Simulation summary

With PET-OMat-S (machine-learned potential), we obtain for PbCo2LaSi [I4mm] an isotropic shear modulus μ (Hill approximation) of 36.91 GPa, a Hill Young's modulus E_H of 95.81 GPa, an elastic stiffness c11 of 141.9 GPa, an elastic stiffness c12 of 68.95 GPa, an elastic stiffness c13 of 68.79 GPa and an elastic stiffness c33 of 72.92 GPa.